Simulation summary

A Hf dopant on a Sc site in MgScNO in P4/mmm, #123 (1 in 8) was studied in MACE-MPA-0 (machine-learned potential), where its substitution energy E_sub equals 0.66 eV.
An Al dopant on a Si site in Cs₂SiH₆ in Fm3̄m, #225 (1 in 8) was studied in r2SCAN+D3(BJ), where its substitution energy E_sub equals 2.05 eV.
Within PBEsol, the BaVF₆ (112̄0) surface in R3̄m, #166 (7.4 Å film) is found to have a surface energy γ of 0.16 J/m2.
Within PBEsol+DMFT, TiAuZn₂ in P4/mmm, #123 is found to have a maximum long-time d-shell magnetic moment in the paramagnetic phase of 0.611 μB, a max. d-shell μ_inst of 1.821 μB and a quasiparticle mass enhancement factor m*/m_b of 1.448.